Simulation summary

| Compound | Space group | Theory | Calculated electronic band gap [eV] |
|---|---|---|---|
| Sr₂ScNbO₆ | Fm3̄m | LAK | 3.28 |